DFT results

barium platinum antimonide (Ba₆PtSb₂) (P31m), point defect In_Sb, substituted fraction x = 1/6; DFT-r2SCAN; lattice parameter a: 9.122 Å; lattice constant c: 5.011 Å; ⟨d_NN⟩ (dopant site, 9-fold coordination): 3.652 Å; relative change in volume per atom: 0.466 %
ordered BaIn₂.₅Al₁.₅ (P4̄m2); DFT-r2SCAN; lattice parameter a: 4.842 Å; lattice constant c: 11.75 Å
AlAs₂In₃Sb₂ (Amm2); DFT-r2SCAN; lattice parameter a: 4.393 Å; cell length b: 8.831 Å; lattice constant c: 12.46 Å
strontium chromium tantalum oxide (Sr₂CrTaO₆) (I4/m), point defect Na_Sr, substituted fraction x = 1/8; DFT-r2SCAN (remark: not the ground state); lattice parameter a: 5.543 Å; lattice constant c: 7.867 Å; ⟨d_NN⟩ (dopant site, 12-fold coordination): 2.805 Å; relative change in volume per atom: -1.333 %
CrAs2 (Pnn2); DFT-r2SCAN; lattice parameter a: 5.407 Å; cell length b: 6.356 Å; lattice constant c: 3.098 Å
CdSnAs2 (P-4m2); DFT-r2SCAN; lattice parameter a: 4.276 Å; lattice constant c: 6.209 Å; ρ_calc: 5.572 g cm⁻³; avg. NN distance r_NN: 2.640 Å; mean interatomic distance between tin and its 4 nearest neighbouring atoms: 2.646 Å; vs measured: CdSnAs2 (chalcopyrite, I-42d): density 5.72 g/cm³
nickel oxide (Ni₅O₈) (R3̄m), point defect Cl_O (3-fold site), substituted fraction x = 1/16; DFT-PBEsol (remark: doubtful); lattice parameter a: 5.695 Å; lattice constant c: 14.07 Å; ⟨d_NN⟩ (dopant site, 3-fold coordination): 2.287 Å; relative change in volume per atom: 1.996 %
lanthanum scandium carbide (LaScC) (Pmmn), point defect Ba_La, substituted fraction x = 1/12; DFT-r2SCAN; lattice parameter a: 3.577 Å; cell length b: 4.623 Å; lattice constant c: 8.604 Å; ⟨d_NN⟩ (dopant site, 2-fold coordination): 2.953 Å; relative change in volume per atom: 1.647 %